Calculated properties

Ca<sub>3</sub>Mg<sub>4</sub>Sc (space group P4/mmm, #123) | DFT (r2SCAN) | calculated band-gap energy: 0.0 eV
Hf2Zr2Zn2In5 (space group Pm) | rVV10 (remark: doubtful: it includes the strain energy of another functional's geometry) | formation enthalpy: -0.2 eV per atom
TiCoSi (space group P31m), W substituting for Si (next to 6 Co and 3 Ti), 1 in 9 | DFT (r2SCAN) | density of states within about 0.4 eV of the Fermi energy: 0.702 states/eV per atom
RbSrSb (space group P4/nmm, #129) | vdW-DF2 | atomic volume: 48 Å³ per atom
AgCu<sub>7</sub> (space group Cmmm, #65), V<sub>Cu</sub><sup>×</sup> (site 3 of 3), 32-atom supercell | AM05 | density of states within about 0.4 eV of the Fermi energy: 0.301 states/eV per atom
Pd3In (space group Pmmn), Mg substituting for In, 1 in 8 | PET-MAD-S 1.6 (machine-learned potential) | energy of substitution: 0.1 eV
Ba<sub>8</sub>ZnGa<sub>2</sub> (space group C2/m, #12) | DFT (PBEsol) | atomic volume: 40 Å³ per atom
CaTa3O8 (space group Cm) | mBEEF (remark: doubtful: it includes the strain energy of another functional's geometry) | formation enthalpy: -3.0 eV per atom
BaFe<sub>2</sub>F<sub>8</sub> (space group C2, #5), O<sub>F</sub> (site 2 of 4), on 1 of 24 sublattice sites | DD-r2SCANH | calculated maximum bandgap in the neighbourhood of the Fermi energy: 5.381 eV | calculated E<sub>gap</sub> (HOMO-LUMO): 5.381 eV | total spin magnetic moment of the cell: 1 μB | highest spin moment of any atom: 4.319 μB
Ba<sub>3</sub>BiAsS<sub>8</sub> (space group P3m1, #156) | hybrid DFT (HSE06) | formation enthalpy: -1.1 eV per atom
Sr<sub>3</sub>Au<sub>2</sub>Sn<sub>2</sub>Pb<sub>2</sub> (space group Cm, #8) | SOGGA | density of states within about 0.4 eV of the Fermi energy: 0.408 states/eV per atom | ΔE<sub>mix</sub> vs. C2/m Sr<sub>3</sub>Au<sub>2</sub>Sn<sub>4</sub> and C2/m Sr<sub>3</sub>Au<sub>2</sub>Pb<sub>4</sub>: 2.108 meV per atom
Pb<sub>2</sub>O<sub>3</sub> (space group P2<sub>1</sub>/c, #14), (001) slab, 3.6 Å thin film | DFT (LDA) | calculated band-gap energy: 1.0 eV